Calculated properties

| formula | case | theory | remark | result |
|---|---|---|---|---|
| surface reaction CH3OH_ads → CH3_ads + OH_ads on Ru(0001) with a Cl precoverage of 5.9 × 10¹⁴ atoms/cm² | supercell area of 1.02 nm² | harmonic transition-state theory on rev-vdW-DF2 | this method missed its lab check on clean surfaces' barriers | log10 of the forward rate constant in s⁻¹ (200 °C) -7.4; log10 of the forward rate constant in s⁻¹ (300 °C) -3.8; log10 of the forward rate constant in s⁻¹ (400 °C) -1.2; log10 of the backward rate constant in s⁻¹ (300 °C, per site at unit coverages) -5.0; log10 of the reaction probability per collision from the gas (300 °C, if the layer doesn't block it) -13.2 |
| decomposition of adsorbed CH3C to adsorbed CH3 and adsorbed atomic carbon on Al/Ru-terminated RuAl(110) | - | harmonic transition-state theory on r2SCAN+rVV10//rev-vdW-DF2 | the same calculation in rev-vdW-DF2 missed its lab check on barriers; the slab's lower magnetic state isn't used | log10 of the forward rate constant in s⁻¹ (200 °C) -5.2; log10 of the forward rate constant in s⁻¹ (300 °C) -2.0; log10 of the forward rate constant in s⁻¹ (400 °C) 0.2; log10 of the backward rate constant in s⁻¹ (300 °C, per site at unit coverages) 1.5 |
| surface step Al(CH3)F2* → AlF2* + CH3* on Al-terminated ZrAl3(110) with the D0₂₃ structure | - | harmonic transition-state theory on RPBE//rev-vdW-DF2 | - | log10 of the forward rate constant in s⁻¹ (200 °C) 8.3; log10 of the forward rate constant in s⁻¹ (300 °C) 9.1; log10 of the forward rate constant in s⁻¹ (400 °C) 9.7; log10 of the backward rate constant in s⁻¹ (300 °C, per site at unit coverages) 11.6; log10 of the reaction probability per collision from the gas (300 °C) 0.0 |
| reaction Rh(MeCp)(chd)* → Rh(MeCp)* + chd* on Rh(211) precovered with 7.3 CO per nm² | 1.78 nm² cell, chd: 1,3-cyclohexadiene | harmonic transition-state theory on r2SCAN+rVV10//rev-vdW-DF2 | the same calculation in rev-vdW-DF2 missed its lab check on clean surfaces' barriers; the saddle has no imaginary mode on a rigid slab; the layer rearranges into a higher form than its reference, and a lower one may exist; the saddle is mainly another motion than the bond's breaking; the slab's lower magnetic state isn't used; may be too fast, as any rise to the separated fragments isn't counted | log10 of the forward rate constant in s⁻¹ (200 °C) -3.2; log10 of the forward rate constant in s⁻¹ (300 °C) -0.5; log10 of the forward rate constant in s⁻¹ (400 °C) 1.4; log10 of the reaction probability per collision from the gas (300 °C, if the layer doesn't block it) 0.0 |
| the reaction Ir(Me-amd)(CO)2* → Ir(Me-amd)(CO)* + CO* on Ir(111) precovered with 5.6 NH per nm² | 1.61 nm² cell, Me-amd: N,N'-dimethylacetamidinate | harmonic transition-state theory on rev-vdW-DF2 | this method missed its lab check on clean surfaces' barriers; the layer has a lower arrangement that the search missed; the saddle has no imaginary mode on a rigid slab; the layer rearranges into a higher form than its reference, and a lower one may exist; the search may have missed a lower arrangement of the layer; may be too fast, as any rise to the separated fragments isn't counted | log10 of the forward rate constant in s⁻¹ (200 °C) 7.5; log10 of the forward rate constant in s⁻¹ (300 °C) 8.5; log10 of the forward rate constant in s⁻¹ (400 °C) 9.1; log10 of the reaction probability per collision from the gas (300 °C, if the layer doesn't block it) 0.0 |
| reaction Mo(CH2CHCH2)Cp(CO)2* → Mo(cyclo[CCHCHCHCH])(CH2CHCH2)(CO)2* + H* on Mo(110) precovered with 9.1 CO per nm² | supercell area of 1.75 nm² | harmonic transition-state theory on r2SCAN+rVV10//rev-vdW-DF2 | the same calculation in rev-vdW-DF2 missed its lab check on clean surfaces' barriers; the barrier may be far too high, as the path may not begin at the reactant's lowest pose; may be too fast, as any rise to the separated fragments isn't counted | log10 of the forward rate constant in s⁻¹ (200 °C) -9.2; log10 of the forward rate constant in s⁻¹ (300 °C) -5.1; log10 of the forward rate constant in s⁻¹ (400 °C) -2.3 |
| dissociation step *Hf(NH3)Br3 → *HfBr3 + *NH3 on the (100) facet of HfN terminated by both Hf and N | - | harmonic transition-state theory on rev-vdW-DF2 | this method missed its lab check on barriers | log10 of the forward rate constant in s⁻¹ (200 °C) 5.2; log10 of the forward rate constant in s⁻¹ (300 °C) 6.5; log10 of the forward rate constant in s⁻¹ (400 °C) 7.5 |
| reaction Ni(iPr-amd)2* → Ni(iPr-amd)* + iPr-amd* on Ni/Si-terminated NiSi(111) precovered with 3.9 I per nm² | 1.54 nm² cell, iPr-amd: N,N'-diisopropylacetamidinate | harmonic transition-state theory on rev-vdW-DF2 | this method missed its lab check on clean surfaces' barriers; the surface itself rearranges; the layer rearranges into a higher form than its reference, and a lower one may exist; close to its periodic image, so may depend on the cell's size; the path may rise further; a lower path may have been missed; getting through the layer probably has a higher barrier; only an estimate, as no saddle converged; may be too fast, as any rise to the separated fragments isn't counted | log10 of the forward rate constant in s⁻¹ (200 °C) 2.5; log10 of the forward rate constant in s⁻¹ (300 °C) 3.3; log10 of the forward rate constant in s⁻¹ (400 °C) 3.9; log10 of the reaction probability per collision from the gas (300 °C, if the layer doesn't block it) -4.1 |
| the reaction SiH2F* → SiH2* + F* on Co/Si-terminated CoSi2(110) | - | harmonic transition-state theory on RPBE//rev-vdW-DF2 | - | log10 of the forward rate constant in s⁻¹ (200 °C) 3.3; log10 of the forward rate constant in s⁻¹ (300 °C) 5.0; log10 of the forward rate constant in s⁻¹ (400 °C) 6.2; log10 of the backward rate constant in s⁻¹ (300 °C, per site at unit coverages) 7.1 |